{"formula": "AuNi2Mg3H3", "sg": "Pmmm, No. 47", "xc": "PBE", "volume per atom [Å3/atom]": 11.3}
{"formula": "LaGeTaO6", "sg": "P312, No. 149", "xc": "DD-r²SCANH with spin-orbit coupling", "offset of the lowest direct gap above the band gap computed with DD-r²SCANH [eV]": 0.00}
{"formula": "SnBa6N2Te", "sg": "P-6m2, No. 187", "xc": "r²SCAN+rVV10", "volume per atom [Å3/atom]": 33.0}
{"formula": "CsAlSi", "sg": "P4/nmm", "xc": "PBEsol", "ρ(300 K) for 8 nm × 8 nm wire [μΩ·cm]": 67.7}
{"formula": "AgTcLu2", "sg": "P4/mmm, No. 123", "xc": "r2SCAN", "ΔHf [eV/atom]": -0.24}
{"formula": "Bi2Sb2Te3", "sg": "R-3m", "xc": "r2SCAN", "mass density [g/cm^3]": 7.18, "energy relative to the most stable decomposition products [meV per atom]": 13, "cohesion energy [eV/atom]": 2.53, "DOS at the Fermi level [per eV per atom]": 0.02}
{"formula": "ZnCu3MgCa", "sg": "P-6m2, No. 187", "xc": "r2SCAN", "ΔHf [eV/atom]": -0.10}
{"formula": "GeP2", "sg": "Pmc21, No. 26", "xc": "r2SCAN", "volume per atom [Å3/atom]": 23.5}
{"formula": "FeLa2NaO6", "sg": "R-3, No. 148", "xc": "r²SCAN+U", "net spin moment [Bohr magnetons per atom]": 0.00}
{"formula": "CuCoK2H6", "sg": "Fm-3m, No. 225", "xc": "r2SCAN", "ΔHf [eV/atom]": -0.06}
{"formula": "NaAlSiS4", "sg": "I-4", "xc": "HSE06", "computed lowest direct bandgap [eV]": 5.14}
{"formula": "Cd2SiO4", "sg": "I4/mmm", "xc": "HSE06", "net spin moment [Bohr magnetons per atom]": 0.00}
{"formula": "Bi2PbCs2Te5", "sg": "R3m, No. 160", "xc": "r2SCAN", "electronic dielectric constant": 11.22}
{"formula": "GaSCl", "sg": "Pnma, No. 62", "xc": "r²SCAN+rVV10", "volume per atom [Å3/atom]": 24.0}
{"formula": "PtSrBa", "sg": "Pnma, No. 62", "xc": "r2SCAN", "transparency bandwidth above the lowest plasmon energy [eV]": 0.00, "width of the spectral range with hyperbolic behavior [eV]": 0.00, "CIE 1976 a,b chroma": 35, "L*": 76, "a* (CIE 1976 L*a*b*)": 2, "CIELAB yellow-blue coordinate b*": 35}
{"formula": "IrCo2", "sg": "Pnma, No. 62", "xc": "PBE", "computed band-gap energy [eV]": 0.00}